Relaxed structures from a DFT study of atomic Cl adsorbed on Ru/Si-terminated CsCl-type RuSi(110) precovered with 14.4 Si per nm²

They can include metastable forms and reference structures, such as a clean host or a free molecule. Learned potentials proposed many of the starting structures, and made any amorphous part.

A slab (ClRu32Si46), relaxed in rev-vdW-DF2 with the first 32 atoms held:
79
Lattice="10.1525 0 0 -3.3842 9.5719 0 0 0 25" pbc="T T F"
Ru 0.846 1.196 6
Si 3.384 1.196 6
Ru 5.922 1.196 6
Si 8.46 1.196 6
Si 0 3.59 6
Ru 2.538 3.59 6
Si 5.076 3.59 6
Ru 7.614 3.59 6
Ru -0.846 5.982 6
Si 1.692 5.982 6
Ru 4.23 5.982 6
Si 6.768 5.982 6
Si -1.692 8.375 6
Ru 0.846 8.375 6
Si 3.384 8.375 6
Ru 5.922 8.375 6
Si 0 0 8.072
Ru 2.538 0 8.072
Si 5.076 0 8.072
Ru 7.614 0 8.072
Ru -0.846 2.393 8.072
Si 1.692 2.393 8.072
Ru 4.23 2.393 8.072
Si 6.768 2.393 8.072
Si -1.692 4.786 8.072
Ru 0.846 4.786 8.072
Si 3.384 4.786 8.072
Ru 5.922 4.786 8.072
Ru -2.538 7.179 8.072
Si 0 7.179 8.072
Ru 2.538 7.179 8.072
Si 5.076 7.179 8.072
Si 3.404 1.22 10.126
Si 5.082 3.609 10.132
Ru 7.603 3.584 10.121
Si 1.669 5.938 10.143
Ru 4.263 5.974 10.13
Si 6.796 6.012 10.121
Ru 0.824 8.38 10.121
Ru 0.849 1.198 10.158
Ru 5.901 1.198 10.158
Si 8.443 1.155 10.173
Si -0.024 3.546 10.172
Ru 2.545 3.594 10.152
Ru -0.861 5.983 10.152
Si 3.37 8.338 10.156
Si -1.669 8.393 10.153
Ru 5.939 8.38 10.155
Si 6.723 2.427 12.106
Ru 2.426 7.067 12.121
Ru 2.612 0.142 12.216
Ru 9.14 2.277 12.22
Si 1.711 2.376 12.181
Ru 0.746 4.645 12.216
Si 8.472 4.749 12.162
Si 3.408 4.827 12.224
Ru 6.005 4.926 12.205
Si 0.037 7.109 12.202
Si 5.108 7.168 12.176
Ru 4.143 9.424 12.217
Si 1.691 9.496 12.178
Si 0.018 0.021 12.258
Ru 4.287 2.542 12.284
Ru -2.436 7.321 12.282
Si 3.899 0.912 14.278
Si 5.885 3.619 14.335
Si 7.305 5.623 14.284
Si -0.886 8.387 14.289
Si 6.217 0.035 14.437
Si 7.634 1.902 14.352
Si 0.989 3.105 14.416
Si -0.499 4.901 14.421
Si 2.835 6.018 14.388
Si 4.354 7.823 14.426
Si -0.287 1.133 14.493
Si 3.483 3.425 14.54
Si 6.903 8.05 14.574
Si 0.687 6.777 15.163
Cl 0.658 7.06 17.254

A slab (ClRu32Si46), relaxed in rev-vdW-DF2 with the first 32 atoms held:
79
Lattice="10.1525 0 0 -3.3842 9.5719 0 0 0 25" pbc="T T F"
Ru 0.846 1.196 6
Si 3.384 1.196 6
Ru 5.922 1.196 6
Si 8.46 1.196 6
Si 0 3.59 6
Ru 2.538 3.59 6
Si 5.076 3.59 6
Ru 7.614 3.59 6
Ru -0.846 5.982 6
Si 1.692 5.982 6
Ru 4.23 5.982 6
Si 6.768 5.982 6
Si -1.692 8.375 6
Ru 0.846 8.375 6
Si 3.384 8.375 6
Ru 5.922 8.375 6
Si 0 0 8.072
Ru 2.538 0 8.072
Si 5.076 0 8.072
Ru 7.614 0 8.072
Ru -0.846 2.393 8.072
Si 1.692 2.393 8.072
Ru 4.23 2.393 8.072
Si 6.768 2.393 8.072
Si -1.692 4.786 8.072
Ru 0.846 4.786 8.072
Si 3.384 4.786 8.072
Ru 5.922 4.786 8.072
Ru -2.538 7.179 8.072
Si 0 7.179 8.072
Ru 2.538 7.179 8.072
Si 5.076 7.179 8.072
Si 3.362 1.17 10.141
Ru 2.548 3.581 10.123
Ru 7.626 3.597 10.121
Si 6.746 5.949 10.132
Ru 4.222 5.995 10.138
Si -1.717 8.333 10.133
Ru 0.85 8.386 10.123
Ru 5.924 8.377 10.126
Ru 0.845 1.201 10.152
Ru 5.925 1.213 10.165
Si 8.498 1.232 10.167
Si 0.034 3.635 10.173
Si 5.058 3.561 10.158
Ru -0.84 5.994 10.152
Si 1.728 6.019 10.151
Si 3.42 8.422 10.17
Si 5.017 0.026 12.155
Ru 7.766 0.131 12.221
Ru 4.087 2.282 12.243
Si 1.661 2.358 12.219
Si 6.841 2.386 12.186
Ru -0.776 2.592 12.221
Ru 5.816 4.643 12.175
Si 3.413 4.789 12.184
Si 8.388 4.819 12.183
Ru 1.005 4.912 12.194
Si 5.055 7.136 12.203
Ru 7.484 7.066 12.207
Si 0.055 7.151 12.178
Ru 2.616 7.366 12.211
Ru -0.942 9.43 12.2
Si -3.36 9.571 12.196
Si 5.488 2.99 14.213
Si -1.321 7.725 14.266
Si 0.35 2.092 14.447
Si 0.19 5.82 14.412
Si 3.761 6.866 14.442
Si 2.282 8.74 14.417
Si 3.413 0.095 14.478
Si 9.166 0.092 14.503
Si 7.026 1.086 14.45
Si 2.951 2.485 14.504
Si -1.201 3.918 14.458
Si 2.365 4.947 14.471
Si 6.348 7.105 14.451
Si 6.758 4.778 15.105
Cl 6.612 4.71 17.22

A slab (ClRu32Si46), relaxed in rev-vdW-DF2 with the first 32 atoms held:
79
Lattice="10.1525 0 0 -3.3842 9.5719 0 0 0 25" pbc="T T F"
Ru 0.846 1.196 6
Si 3.384 1.196 6
Ru 5.922 1.196 6
Si 8.46 1.196 6
Si 0 3.59 6
Ru 2.538 3.59 6
Si 5.076 3.59 6
Ru 7.614 3.59 6
Ru -0.846 5.982 6
Si 1.692 5.982 6
Ru 4.23 5.982 6
Si 6.768 5.982 6
Si -1.692 8.375 6
Ru 0.846 8.375 6
Si 3.384 8.375 6
Ru 5.922 8.375 6
Si 0 0 8.072
Ru 2.538 0 8.072
Si 5.076 0 8.072
Ru 7.614 0 8.072
Ru -0.846 2.393 8.072
Si 1.692 2.393 8.072
Ru 4.23 2.393 8.072
Si 6.768 2.393 8.072
Si -1.692 4.786 8.072
Ru 0.846 4.786 8.072
Si 3.384 4.786 8.072
Ru 5.922 4.786 8.072
Ru -2.538 7.179 8.072
Si 0 7.179 8.072
Ru 2.538 7.179 8.072
Si 5.076 7.179 8.072
Si 3.419 1.23 10.131
Ru 5.926 1.177 10.133
Ru 2.537 3.591 10.139
Si 5.082 3.611 10.125
Ru 7.602 3.591 10.123
Si 6.793 6.016 10.125
Si -1.684 8.401 10.135
Ru 0.836 8.37 10.128
Ru 5.921 8.378 10.145
Si 8.442 1.149 10.162
Ru 0.852 1.193 10.159
Si -0.022 3.545 10.172
Si 1.674 5.931 10.179
Ru -0.854 5.975 10.157
Ru 4.226 5.98 10.151
Si 3.358 8.328 10.168
Si 6.734 2.405 12.114
Si -0.041 7.219 12.126
Si 0.026 0.029 12.244
Ru 2.632 0.135 12.217
Ru 9.133 2.26 12.204
Si 1.741 2.38 12.178
Ru 4.322 2.522 12.207
Ru 0.76 4.603 12.241
Si -1.673 4.749 12.175
Ru 5.993 4.924 12.2
Ru 2.375 7.036 12.223
Si 5.084 7.162 12.17
Ru -2.475 7.316 12.242
Ru 4.128 9.401 12.224
Si 1.707 9.541 12.179
Si 3.424 4.79 12.277
Si 3.92 0.947 14.285
Si 5.815 3.612 14.271
Si 7.292 5.653 14.258
Si 7.681 2.011 14.386
Si 1.13 3.164 14.436
Si 0.895 6.713 14.379
Si 4.434 7.934 14.44
Si -0.796 8.469 14.38
Si 6.273 0.126 14.458
Si -0.219 1.212 14.465
Si -0.521 4.838 14.466
Si 3.147 5.951 14.504
Si 6.964 8.121 14.531
Si 3.536 3.313 15.036
Cl 3.523 3.327 17.167

A slab (ClRu32Si46), relaxed in rev-vdW-DF2 with the first 32 atoms held:
79
Lattice="10.1525 0 0 -3.3842 9.5719 0 0 0 25" pbc="T T F"
Ru 0.846 1.196 6
Si 3.384 1.196 6
Ru 5.922 1.196 6
Si 8.46 1.196 6
Si 0 3.59 6
Ru 2.538 3.59 6
Si 5.076 3.59 6
Ru 7.614 3.59 6
Ru -0.846 5.982 6
Si 1.692 5.982 6
Ru 4.23 5.982 6
Si 6.768 5.982 6
Si -1.692 8.375 6
Ru 0.846 8.375 6
Si 3.384 8.375 6
Ru 5.922 8.375 6
Si 0 0 8.072
Ru 2.538 0 8.072
Si 5.076 0 8.072
Ru 7.614 0 8.072
Ru -0.846 2.393 8.072
Si 1.692 2.393 8.072
Ru 4.23 2.393 8.072
Si 6.768 2.393 8.072
Si -1.692 4.786 8.072
Ru 0.846 4.786 8.072
Si 3.384 4.786 8.072
Ru 5.922 4.786 8.072
Ru -2.538 7.179 8.072
Si 0 7.179 8.072
Ru 2.538 7.179 8.072
Si 5.076 7.179 8.072
Ru 0.853 1.191 10.148
Si 3.401 1.216 10.127
Ru 5.905 1.204 10.126
Si 8.451 1.167 10.14
Ru 2.539 3.587 10.149
Si 5.079 3.611 10.133
Ru 7.604 3.6 10.12
Si 3.374 8.338 10.15
Si -1.691 8.388 10.146
Ru 0.843 8.366 10.136
Ru 5.928 8.371 10.142
Si -0.015 3.553 10.17
Si 1.684 5.95 10.188
Ru -0.851 5.977 10.161
Ru 4.228 5.981 10.161
Si 6.78 6.014 10.154
Si 6.741 2.431 12.091
Si -0.029 7.194 12.139
Si 1.707 9.544 12.131
Ru 2.589 0.081 12.211
Ru 9.168 2.277 12.187
Si 1.73 2.354 12.164
Ru 4.294 2.463 12.239
Ru 0.782 4.635 12.236
Si -1.671 4.729 12.177
Si 3.422 4.78 12.222
Ru 5.971 4.889 12.22
Ru 4.165 9.464 12.168
Si -3.369 9.554 12.236
Ru 2.424 7.089 12.253
Si 5.042 7.184 12.279
Ru -2.494 7.26 12.25
Si 4.032 0.782 14.296
Si 7.616 1.682 14.272
Si 5.969 3.517 14.345
Si 7.324 5.543 14.311
Si 2.932 9.241 14.336
Si -0.267 1.088 14.441
Si 1.039 3.045 14.42
Si 3.201 5.889 14.412
Si 0.943 6.688 14.383
Si -0.835 8.387 14.352
Si 3.578 3.245 14.528
Si -0.483 4.82 14.462
Si 6.928 7.99 14.523
Si 4.549 7.675 15.207
Cl 4.661 7.669 17.315
